formula; system; method; remark; shortest O_ads–Zr_surf bond distance [Å]; minimum H···O distance of the O–H···O hydrogen bonds donated by the adsorbate [Å]; largest change in O-H bond length on adsorption [Å]; largest change in S-O bond length on adsorption [Å]; largest change in S-C bond length on adsorption [Å]
MeSO3H adsorbed on hydroxylated monoclinic ZrO2(-111), with 4.5 bridging OH per nm²; coverage 0.75 per nm², intact; r2SCAN+rVV10; "at best metastable, as a reacted form is lower in r2SCAN+rVV10; a bond of the surface opens"; 2.27; 1.37; 0.116; -0.066; -0.020